We ran r2SCAN+rVV10 on the reaction Si-H* + InMe3 → Si-InMe2* + CH4 (ligand exchange on a hydrogen-ended surface) on Si0.5Ge0.5(100)(2×1)-H with all dimer atoms singly H-terminated (1.22 nm² surface cell) (remark: one random arrangement of the alloy) and found that its In-Si bond length of the newly formed bond in the product is 2.61 Å.